Calculated properties

formula & space group & system & theory & result \\
\hline
InGa2P3 & C2 & (100) surface, 11.8 Å film & MACE-MPA-0 (machine-learned potential) & surface energy 0.6 J/m2 \\
Mg$_{4}$CuZn & - & (100)-oriented film, ≈13 Å thick, Mg → Ca substitution at the outermost Mg sites & HSE06 hybrid DFT & calculated band gap 0.0 eV \\